We ran r2SCAN+U+rVV10 on C<sub>8</sub>H<sub>18</sub>N<sub>2</sub>O<sub>12</sub>Se<sub>2</sub>V<sub>2</sub> (space group P-1) and found that its stiffness coefficient c<sub>24</sub> is 0.0 GPa, its stiffness coefficient c<sub>25</sub> is 2.8 GPa, its stiffness coefficient c<sub>26</sub> is -3.1 GPa, its stiffness coefficient c<sub>34</sub> is -2.3 GPa, its stiffness coefficient c<sub>35</sub> is 5.3 GPa and its stiffness coefficient c<sub>36</sub> is -0.2 GPa. When Ti<sub>2</sub>Ni<sub>5</sub>Pt (space group Pbam) is calculated with r²SCAN, the principal component of the electric field gradient at the titanium site is 0.48 ×10²¹ V/m², the Ti quadrupolar asymmetry parameter η<sub>Q</sub> is 0.00, the Ti quadrupolar coupling constant C<sub>Q</sub> (absolute value) is 2.86 MHz and the highest nuclear quadrupole resonance frequency of titanium is 0.613 MHz. When Ni<sub>9</sub>Ga<sub>2</sub>S<sub>2</sub> (space group I-4m2) is calculated with r²SCAN, the incompressibility is 167 GPa. When C<sub>10</sub>H<sub>8</sub>ClN<sub>3</sub>O<sub>2</sub>Zn (space group P-1) is calculated with r2SCAN+rVV10, the m<sub>e</sub>* is 5.80 m_0. When Sr<sub>3</sub>ZnAl<sub>3</sub> (space group C2/m) is calculated with r²SCAN, the imaginary part of the interband dielectric function at 3 eV is 9.3 and the imaginary part of the interband dielectric function at 5 eV is 4.1. When Pd<sub>3</sub>Pt<sub>2</sub>Au<sub>2</sub> (space group P-1) is calculated with r²SCAN, the net spin moment is 0.15 μB/atom. When ZrNbC2 (space group R-3m) is calculated with r²SCAN, the ħω_p is 5.70 eV, the rms Fermi velocity ⟨v_F²⟩^(1/2) is 7.03 ×10⁵ m/s, the interconnect figure of merit ρλ is 10.9 ×10⁻¹⁶ Ω m², the minimum plasma energy ħω_p is 5.55 eV, the largest principal value of ω<sub>p</sub> is 5.99 eV and the ρ<sub>0λ</sub> along the best axis is 9.91 ×10⁻¹⁶ Ω m². We ran r2SCAN+rVV10 on K3Np2HfS6 (space group C2/m) and found that its 3p-projected electron count per K site in the occupied bands is 6.0, its K 3p-band center vs. E<sub>F</sub> (occupied states) is -15.50 eV, its 6d-projected electron count per Np site in the occupied bands is 2.1, its 5f-projected electron count per Np site in the occupied bands is 4.1, its Np 5f-band center vs. E<sub>F</sub> (occupied states) is -1.55 eV and its 5d-projected electron count per Hf site in the occupied bands is 2.7. We ran r²SCAN on Ca2ScPaS6 (space group P2_1/c, #14) and found that its average volume of calcium atoms by Bader partitioning is 13.9 Å^3, its average volume of scandium atoms by Bader partitioning is 10.1 Å^3, its average volume of protactinium atoms by Bader partitioning is 18.4 Å^3 and its average volume of sulfur atoms by Bader partitioning is 29.5 Å^3. When Ba<sub>2</sub>InBiSb (space group P2<sub>1</sub>/m) is calculated with r2SCAN+rVV10, the optical reflectivity R at 450 nm is 43 %, the optical reflectivity R at 550 nm is 39 %, the optical reflectivity R at 633 nm is 38 % and the optical reflectivity R at 650 nm is 38 %. We ran HSE on K<sub>4</sub>NaHg<sub>3</sub>F<sub>12</sub> (space group Im-3m) and found that its largest sphere-integrated Hg moment magnitude is 0.12 μB. We ran r²SCAN on RhInSn (space group I4/mmm) and found that its V/N is 21.1 Å³/atom. When Mg2MnTeO6 (space group R3) is calculated with HSE, the calculated bandgap energy is 3.01 eV. We ran HSE on Li<sub>4</sub>FeW<sub>2</sub>SbO<sub>12</sub> (space group P1) and found that its calculated bandgap energy is 3.34 eV. When Y2MnIr4Ga3 (space group P-4m2) is calculated with r²SCAN, the ΔE<sub>f</sub> is -0.76 eV per atom. We ran r²SCAN on AgIn<sub>5</sub>O<sub>8</sub> (space group F-43m) and found that its Pugh's ductility index (B/G) is 4.16, its speed of longitudinal sound waves is 5.20 km s⁻¹, its transverse sound velocity is 2.22 km s⁻¹, its mean sound speed is 2.51 km s⁻¹, its θ<sub>D</sub> is 311 K and its κ<sub>min</sub> is 0.93 W m-1 K-1. When Ba2Sc2Bi2As (space group I4/mmm) is calculated with r2SCAN+rVV10, the imaginary part of the interband dielectric function at 0.5 eV is 21, the imaginary part of the interband dielectric function at 0.75 eV is 7.9, the imaginary part of the interband dielectric function at 1 eV is 6.7, the imaginary part of the interband dielectric function at 1.25 eV is 9.4, the imaginary part of the interband dielectric function at 1.5 eV is 7.8 and the imaginary part of the interband dielectric function at 2 eV is 12. When C<sub>16</sub>H<sub>16</sub>HgN<sub>2</sub>O<sub>8</sub>S<sub>2</sub> (space group P-1) is calculated with HSE, the calculated smallest direct gap is 3.76 eV, the calculated energy gap including spin-orbit interaction is 3.69 eV and the calculated minimum vertical band gap in the presence of SOC is 3.75 eV. When C<sub>2</sub>H<sub>10</sub>Cl<sub>2</sub>N<sub>2</sub> (space group P2<sub>1</sub>/c) is calculated with r2SCAN+rVV10, the incompressibility is 22 GPa. We ran r²SCAN on NaCuPO<sub>4</sub> (space group P2<sub>1</sub>/c) and found that its Pugh's ductility index (B/G) is 1.83, its speed of longitudinal sound waves is 6.20 km s⁻¹, its transverse sound velocity is 3.49 km s⁻¹, its mean sound speed is 3.88 km s⁻¹, its θ<sub>D</sub> is 520 K and its κ<sub>min</sub> is 1.5 W m-1 K-1. When VRu<sub>5</sub>Ga<sub>4</sub> (space group P4/mmm) is calculated with r²SCAN, the interband ε<sub>2</sub> averaged over 800–2500 nm is 29. We ran r²SCAN on CaInF5 (space group C2/c) and found that its hole effective mass at 8° from the normal to the bc plane is 4.2 m_0, its hole effective mass along [010] is 8.0 m_0 and its valence-band hole effective mass at an angle of 8° to c is 25 m_0. We ran r²SCAN on CaLa2Co2 (space group Cmmm) and found that its Fermi-level density of states is 0.62 per eV per atom. When EuPd<sub>2</sub>In<sub>7</sub> (space group I4/mmm) is calculated with r²SCAN, the average Bader charge of Eu is 1.14 e, the average Bader charge of Pd is -0.91 e and the average Bader charge of In is 0.10 e. When C<sub>6</sub>H<sub>18</sub>ClN<sub>3</sub>O<sub>7</sub>S (space group P31c) is calculated with r2SCAN+rVV10, the 2p-projected electron count per N site in the occupied bands is 3.9, the normalized first moment of the occupied N 2p projected density of states about the VBM is -6.85 eV, the 3p-projected electron count per S site in the occupied bands is 1.2, the normalized first moment of the occupied S 3p projected density of states about the VBM is -5.90 eV, the 3p-projected electron count per Cl site in the occupied bands is 5.7 and the normalized first moment of the occupied Cl 3p projected density of states about the VBM is -0.23 eV. We ran r²SCAN on SrAsO<sub>3</sub> (space group P1) and found that its average volume of strontium atoms by Bader partitioning is 18.4 Å^3, its average volume of arsenic atoms by Bader partitioning is 14.3 Å^3 and its average volume of oxygen atoms by Bader partitioning is 17.1 Å^3. When BaAgAsTe3 (space group P2_1/m, #11) is calculated with r2SCAN+rVV10, the calculated minimum vertical band gap in the presence of SOC is 0.50 eV. We ran r2SCAN + SOC on BaMg2V2O8 (space group R-3) and found that its energy separation of the spin-split valence bands is 0.00 meV, its VB spin-splitting coefficient α is 0.00 eV Å, its SOC-induced conduction-band spin splitting is 0.00 meV and its conduction band spin splitting parameter α<sub>c</sub> is 0.00 eV Å. When K<sub>2</sub>HF (space group R-3m) is calculated with HSE, the calculated bandgap energy is 4.73 eV. We ran r²SCAN on Sc<sub>2</sub>Pd<sub>2</sub>Ag (space group P4/mbm) and found that its CIELAB lightness is 74, its a* coordinate in CIELAB color space is 4, its CIE b* is 8 and its chroma (C*<sub>ab</sub>) is 9. We ran r²SCAN on PtIn (space group P6<sub>3</sub>/mmc) and found that its shortest Pt–In bond length is 2.75 angstrom. We ran r²SCAN on Y2Fe14Ga3C2 (space group C2/m) and found that its spontaneous magnetization is 1.44 T and its spin polarization of the density of states at the Fermi level is -3 %.